Calculated properties

Al on Si's site near the interface of SiO2 on the polar faces of 4H-SiC, 3.2 Å into the 4H-SiC from interface 1, the Si face, (0001), of 4H-SiC against SiO2 by TASK (remark: one site in one model; shallow levels aren't counted) → equilibrium defect charge for any Fermi-level position in the band gap of 4H-SiC -1 e